DFT (r2SCAN) gives TiRhPdGa intermetallic [I4̄m2] an electric field gradient (EFG) Vzz at titanium nuclei of -0.69 ×10²¹ V/m², an EFG asymmetry parameter η at the Ti site of 0.00, an unsigned quadrupole coupling constant (QCC) of Ti of 4.12 MHz, a maximum titanium nuclear quadrupole resonance (NQR) frequency of 0.883 MHz, an electric field gradient (EFG) Vzz at rhodium nuclei of -2.81 ×10²¹ V/m² and an EFG asymmetry parameter η at the Rh site of 0.00.

DFT (r2SCAN) gives NiCuAuZn intermetallic [Pmmm] a density of electronic states at εF of 0.25 per eV per atom.